DFT-PBEsol predicts that TiNb₂As (I4̄, no. 82) has a single-crystal elastic constant C33 of 315.9 GPa, a single-crystal elastic constant C44 of 68.91 GPa, a ν (Hill average) of 0.341, a longitudinal wave velocity of the polycrystalline aggregate of 5.859 km s⁻¹, a transverse wave speed cT in a polycrystalline solid of 2.878 km s⁻¹ and an elastic-constant Debye temperature TD of 377.3 K.
PET-OMat-S (machine-learned potential) gives a neutral chromium-on-palladium antisite defect (site 4 of 5) in CrPd₁₄Te (P4/mmm, no. 123) (32-atom cell, from the pure elements) a formation energy E_f of -0.07 eV.
DFT-r2SCAN predicts that zirconium at the silver position in silver tetracyanoborate (P4̄3m, no. 215) (1 in 4) (remark: doubtful: the run may have ended in a false, metastable or unconverged electronic or spin state) has a calculated occupied-unoccupied gap of 0.000 eV.
DFT-HSE06 predicts that a (110) slab of NbPdZn₂ (about 8 Å thick (on the ordered crystal's own axes), with Ta for the outermost Nb) has a workfunction of 4.37 eV.
DFT-PBEsol predicts that a (101) slab of Fe₂CoB₂ (P4/mbm, no. 127) (3.8 Å film) has a total magnetic moment per atom of 0.97 μB per atom.
DFT-HSE06 gives a (112̄0) slab of ScCuO₂ (about 10 Å thick) an ionization potential of 4.89 eV.
DFT-PBEsol predicts that bismuth at the tantalum position in alpha-tantalum hemicarbide (P3̄m1, no. 164) (1 in 18) has a near-Fermi-level density of states (DOS, window half-width ≈ 0.4 eV) of 0.300 states/eV per atom.
MS0 gives a (111) slab of L12 PuPd₃ (Pm3̄m, no. 221) (4.7 Å film) a workfunction of 3.94 eV.